Computed values

r²SCAN predicts that HfZrVN2 (Cm, #8) has a mass density of 9.139 g cm⁻³, a mean nearest-neighbour (NN) spacing of 2.076 Å, a unit-cell edge length a of 9.973 Å, a lattice constant b of 4.603 Å, a lattice parameter c of 6.121 Å and an interaxial angle β in the conventional cell of 115.6 °.
GGA-PBEsol gives HfTaCoSi2 (I-4m2, #119) a mass density of 10.27 g cm⁻³, a mean nearest-neighbour (NN) spacing of 2.471 Å, a unit-cell edge length a of 3.758 Å, a lattice parameter c of 10.87 Å and a mean distance between the hafnium site and the 8 closest atoms of 2.891 Å.
r²SCAN predicts that Ga5Sb3S (P63/mcm) has a mass density of 6.125 g cm⁻³, a mean nearest-neighbour (NN) spacing of 2.783 Å, a unit-cell edge length a of 8.106 Å, a lattice parameter c of 7.107 Å and an average distance from the Ga site to its first coordination shell of 3.006 Å.
r²SCAN gives CuIn2SbSe2 (I-4m2, #119) a mass density of 5.671 g cm⁻³, a mean nearest-neighbour (NN) spacing of 2.585 Å, a unit-cell edge length a of 4.353 Å, a lattice parameter c of 17.70 Å and a mean distance between the antimony site and the 4 closest atoms of 2.779 Å.
r²SCAN gives Hf4TaN4 (I4/m, #87) a mass density of 14.04 g cm⁻³, a mean nearest-neighbour (NN) spacing of 2.216 Å, a unit-cell edge length a of 7.023 Å, a lattice parameter c of 4.562 Å and a mean distance between the tantalum site and the 4 closest atoms of 2.223 Å.
rev-vdW-DF2 predicts that Hf2Pt2SSe7 (P3m1) has a mass density of 8.116 g cm⁻³, a mean nearest-neighbour (NN) spacing of 2.576 Å, a unit-cell edge length a of 3.727 Å, a lattice parameter c of 22.65 Å and a mean distance between the platinum site and the 6 closest atoms of 2.519 Å.
r²SCAN gives TaNbCo4 (P-3m1) a mass density of 10.88 g cm⁻³, a mean nearest-neighbour (NN) spacing of 2.504 Å, a unit-cell edge length a of 4.785 Å, a lattice parameter c of 7.846 Å and a mean distance between the niobium site and the 16 closest atoms of 2.842 Å.
r²SCAN predicts that ZrNb2MoB4 (R-3m, #166) has a mass density of 6.946 g cm⁻³, a mean nearest-neighbour (NN) spacing of 2.298 Å, a unit-cell edge length a of 3.274 Å, a lattice parameter c of 32.16 Å and a mean distance between the boron site and the 6 closest atoms of 2.318 Å.